Computed values

r2SCAN predicts that Ga4AsP2Bi (space group P-42m) has a density of 5.532 g/cm³, a mean distance to the nearest neighbour of 2.448 Å, a lattice constant a of 5.716 Å, a lattice constant c of 5.740 Å, a mean distance from As to its 4 nearest neighbours of 2.478 Å and a mean distance from P to its 4 nearest neighbours of 2.415 Å. WC predicts that the (010) surface plane of monoclinic TiAg2Cu3Al4 (space group Cm) (slab thickness = 8.3 Å) has a work function of 4.1 eV. r2SCAN+rVV10 predicts that the (110) surface plane of tetragonal Nb4VMn5 (space group P4/mmm) (slab thickness = 6.3 Å) (remark: doubtful) has a density of states within about 0.2 eV of the Fermi level of 0.699 states/eV per atom, a spin polarisation near the Fermi level of -12.33 % and a largest spin moment on one atom of 3.170 μB. r2SCAN predicts that the (001) surface plane of A15 Fe (slab thickness = 11.6 Å) has a net moment of 2.7 μB per atom. r2SCAN gives a (101) film of ZrTiAg (about 10 Å thick) a work function of 3.8 eV. HSE06 predicts that the (11-20) surface of CoCuAl3 (space group R3m) (8.2 Å film) has a density of states within about 0.2 eV of the Fermi level of 0.258 states/eV per atom, a spin polarisation near the Fermi level of 10.25 % and a largest spin moment on one atom of 1.887 μB. r2SCAN+D3(BJ)-ATM+SOC gives the (100) surface plane of orthorhombic FrNa2Bi (space group Pmmn) (slab thickness = 8.2 Å) a work function of 2.8 eV. MS-B86bl predicts that MgZnHfO4 (space group Cm) has an energy of formation of -2.5 eV per atom. HISS gives the (11-20) surface plane of trigonal ScPd2AgGa2 (space group P-3m1) (slab thickness = 8.8 Å) a work function of 4.4 eV. PET-MAD-S 1.6 (machine-learned potential) predicts that Al2AsSb (space group R-3m) has a volume of 21 Å³ per atom. AM05 predicts that the Ag_Au defect in tetragonal Be12Au (space group I4/mmm) (substituted fraction x = 1/4) (remark: doubtful: it includes the strain energy of another functional's geometry) has a substitution energy of 0.5 eV. SevenNet-l3i5 (machine-learned potential) predicts that La3Pd3Ge (space group Imm2) (remark: without LO-TO splitting) has a top optical phonon of 212 cm⁻¹.